1. aluminum nitride (AlN), (Li_{Al} + Li_{Al}) complex: r2SCAN (remark: Li_Al–Li_Al(-4) may not be converged; Li_Al–Li_Al can rearrange into a lower defect) lowest energy found relative to the nearest pair (charge -4, 4.37 Å apart) -0.89 eV
2. gallium nitride (GaN), (Sc_{Ga} + As_{N}) complex: r2SCAN lowest energy found relative to the nearest pair (charge 0, 3.23 Å apart) -0.60 eV, lowest energy found relative to the nearest pair (charge 0, 3.73 Å apart) -0.27 eV, lowest energy found relative to the nearest pair (charge 0, 3.74 Å apart) -0.21 eV, lowest energy found relative to the nearest pair (charge 0, 4.54 Å apart) -0.09 eV
3. 4H-SiC (P6_3mc, hexagonal), defect pair of Si-site vanadium and Si-site Be: r2SCAN lowest energy found relative to the nearest pair (charge -1, 4.36 Å apart) 0.53 eV
4. corundum (Al2O3), (Y_{Al} + N_{O}) complex: r2SCAN lowest energy found relative to the nearest pair (charge -1, 3.22 Å apart) -0.46 eV, lowest energy found relative to the nearest pair (charge -1, 3.43 Å apart) -0.62 eV, lowest energy found relative to the nearest pair (charge -1, 3.56 Å apart) -0.20 eV, lowest energy found relative to the nearest pair (charge -1, 3.86 Å apart) -0.15 eV, lowest energy found relative to the nearest pair (charge -1, 4.16 Å apart) -0.04 eV, lowest energy found relative to the nearest pair (charge -1, 4.33 Å apart) -0.18 eV
5. monoclinic ZrO2 (P21/c), F on O's site next to Ga on Zr's site: r2SCAN lowest energy found relative to the nearest pair (charge 0, 3.61 Å apart) 0.37 eV, lowest energy found relative to the nearest pair (charge 0, 3.75 Å apart) 0.41 eV, lowest energy found relative to the nearest pair (charge 0, 3.96 Å apart) 0.37 eV, lowest energy found relative to the nearest pair (charge 0, 4.31 Å apart) 0.34 eV, lowest energy found relative to the nearest pair (charge 0, 4.57 Å apart) 0.37 eV, lowest energy found relative to the nearest pair (charge 0, 4.81 Å apart) 0.37 eV
6. zinc-blende GaAs (F-43m), Be on Ga's site next to C on As's site: r2SCAN lowest energy found relative to the nearest pair (charge -2, 4.7 Å apart) -0.27 eV
7. monoclinic HfO2, (Sr_{Hf} + Lu_{Hf}) complex: r2SCAN lowest energy found relative to the nearest pair (charge -3, 4.54 Å apart) -0.12 eV
8. beta-Ga2O3 (C2/m, monoclinic), (Ca_{Ga} + Be_{Ga}) complex: r2SCAN lowest energy found relative to the nearest pair (charge -2, 4.47 Å apart) 0.05 eV
9. zinc oxide (ZnO), (V_{O} + Cu_{Zn}) complex: r2SCAN lowest energy found relative to the nearest pair (charge +1, 3.23 Å apart) 0.69 eV, lowest energy found relative to the nearest pair (charge +1, 3.79 Å apart) 0.92 eV, lowest energy found relative to the nearest pair (charge +1, 4.57 Å apart) 0.92 eV